When monoclinic LaTaO4 is calculated with PBEsol, the energy relative to the Pbca structure is -21.30 meV/atom.